Calculated properties

Formula; Space group; System; Functional; Remark; Result
diamond cubic silicon; Fd-3m; Bi–N complex (Bi_Si–N_i), charge 0, Cs symmetry, local vibrational mode: the highest of 3; HSE06 at r²SCAN's lattice; -; harmonic vibrational frequency (64-site supercell, single k-point) 1048 1/cm
a-SiO2 (4.1 OH/nm²); -; "band of the rock of CH2 bonded to C and N (mixed with the rock of CH3 bonded to C; rock of CH3 bonded to N; the higher in wavenumber of 2 such; 2 modes per cell) at the reacting site before the step O-H* + O-Hf(NEtMe)3* → (O)2Hf(NEtMe)2* + HNEtMe (earlier: Hf(NEtMe)4 binds at O-H and loses NEtMe as HNEtMe), cell area 1.5 nm²"; r²SCAN+rVV10; "such values missed their lab check in r2SCAN+rVV10; one small patch, and a learned potential made the glass"; intensity-weighted ⟨ν̃_harm⟩ 1165 1/cm